Simulation summary

crystal, symmetry, system, method, remark, result, measured
(32-54) twin interface in hcp Ru, -, -, r2SCAN + Landauer transport, this method missed its lab check, specific resistance 0.627 fΩ m²; mean electron reflectance 50.7 %; G/A (Landauer) 0.8087 ×10¹⁵ S/m², -
amorphous In-Ga-Zn oxide (In:Ga:Zn = 1:2:1), -, "In atom (neighbours O at 2.04, 2.16 and 2.16 Å; nearest metal Ga at 2.88 Å; 1.89 Å from the defect) with the most spin in its sphere at an O vacancy (charge +1; the missing O was bonded to 1 In, 1 Ga and 1 Zn; nearest metals In at 1.9 Å, Zn at 2.0 Å, Ga at 2.6 Å, Ga at 3.7 Å and Ga at 3.9 Å)", HSE06 on r2SCAN geometries, not checked against measurements; a learned potential made the glass; this method's Ga and In couplings were 30 to 70% too small in two measured radicals; the isotropic part lacks core polarization; this form is never the stable one in HSE06, A_iso(¹¹⁵In) 5929 MHz; ¹¹⁵In HFCC (smallest-magnitude principal component) 5815 MHz; intermediate-magnitude principal value of the ¹¹⁵In hyperfine tensor 5817 MHz; principal value of A(¹¹⁵In) with the largest magnitude 6155 MHz, -
gaseous GaCl2, -, name: gallium dichloride, ωB97M-V//ωB97X-D3(BJ), -, Ga 4s contribution to the orbital from which the electron is removed in vertical ionisation 40 %; Cl 3p contribution to the orbital from which the electron is removed in vertical ionisation 38 %; Ga 4p contribution to the orbital from which the electron is removed in vertical ionisation 16 %; contribution from outside the free atoms' occupied shells to the orbital emptied by vertical ionisation 6 %; RMS radius of the orbital vacated by vertical ionization 1.9 Å, -
Cd_i in amorphous InGaZnO4, -, "charge +2, mean over cells", r2SCAN+rVV10 on r2SCAN geometries, not checked against measurements; a learned potential made the glass; a lower path may be missing, overall barrier to travel 10 Å from the most stable position 2.89 eV, -
gaseous Nb(NEt2)2, -, name: bis(diethylamido)niobium, ωB97M-V without VV10//ωB97X-D3(BJ), -, magnitude of the dipole moment 0.26 D, -
In9Ni4La11, "Cmmm, No. 65", "r2SCAN structure, axes c < a < b", LAK, -, ballistic conductance per unit area across the (111) plane 0.336 ×10¹⁵ S/m², -
"bare, unpassivated (100) TiN", -, "reacted HCl (split into Cl (on Ti) and H (on Ti)), coverage 0.86 per nm²", r2SCAN on r2SCAN+rVV10 geometries, other products may be lower, Φ (with adsorbate) 4.05 eV, -
O vacancy in amorphous Ga–Zn–O with a cation ratio Ga:Zn of 1:1, -, -, HSE06, a learned potential made the glass; not checked against measurements; the RPA puts such levels lower in energy, "standard deviation over samples of the +2/0 transition level, between each charge's most stable site 0.17 eV", -
(2×1)-reconstructed Si0.5Ge0.5(100) with each dimer atom capped by one H, -, "reaction Si-H* + GeH4 → Si-GeH3* + H2, 1.22 nm² cell, gas at 10 Pa", transition-state theory on ωB97M-V//r2SCAN+rVV10, r2SCAN+rVV10 missed its lab check on sticking probabilities; one random arrangement of the alloy; other bonds change too; with estimated vibrations, log10 of the rate constant from the adsorbed state in s⁻¹ at 250 °C -13.2, -
iridium, "Fm-3m, No. 225", "S interstitial (S_{i}), most stable site, S next to 6 Ir, S taken from H2S with release of H2", RPBE on rescaled r2SCAN geometries, "not checked against measurements; the small cell strains the interstitial, raising its energy", solution energy E_sol excluding zero-point energy 5.10 eV; solution energy with zero-point vibrational energy (ZPVE) evaluated at the r2SCAN level 5.06 eV, -
"originally adsorbate-free Si(100) with buckled dimer rows in p(2×2) order, with 5.1 HCl nm⁻² added by adsorption", -, 1.18 nm² cell, r2SCAN+rVV10, "a rebuilt layer, which a real surface needn't reach; from a provisional projection", "ICOHP(H-Si), mean for added H bonded to 1 Si -6.05 eV; average H–Si ICOBI of added H atoms coordinated to 1 Si 0.92", -
the gas-phase dissociative ionization e⁻ + SBr → S⁺ + Br + 2 e⁻, -, -, r2SCAN-D4//ωB97X-D3(BJ), not checked against measurements, thermodynamic threshold energy at 0 K 13.06 eV, -
cobalt monosilicide, "P213, No. 198", "(301) slab, outer planes as cut: Si/Si/Co/Co at depths of 0.0/0.1/0.4/0.6 Å", RPBE//rev-vdW-DF2, not checked against measurements, electron work function 4.42 eV, CoSi (P213): work function 4.87 eV (polycrystal)
isolated neutral Ni–Ta diatomic system, -, "lowest electronic state found, relative to the separate atoms", scalar-relativistic PBE0, not checked against measurements, E_int at R = 0.35 Å 7304.2 eV; E_int at R = 0.4 Å 4913.9 eV; E_int at R = 0.45 Å 3416.3 eV; E_int at R = 0.5 Å 2442.1 eV; E_int at R = 0.6 Å 1305.1 eV; E_int at R = 0.7 Å 705.3 eV, -
gaseous HfMeCl2⁻, -, "singlet, anion of: dichloro(methyl)hafnium", ωB97X-D3(BJ), -, zero-point vibrational energy 0.953 eV; lowest harmonic vibrational wavenumber 50 cm-1; maximum harmonic vibrational wavenumber 3090 cm-1, -
polar o-phase (Pca21) ZrO2 (110) film with 8 layers of metal ions and vacuum on both sides, -, "polar axis c, with 3 × (O replaced by 2 F) on each face per 37 Å² cell", r2SCAN+rVV10, not checked against measurements; it may have no barrier to the lower form; only metastable; the k-mesh can miss a band edge, E_vac − E_VBM at the surface with the higher E_vac 9.74 eV; ionization energy (IE) on the side with the lower vacuum energy 9.62 eV; electron affinity (EA) at the higher-vacuum-level face 5.25 eV; electron affinity E_ea of the termination with the lower vacuum energy 5.12 eV; calculated band gap (counting any surface states) 4.49 eV, -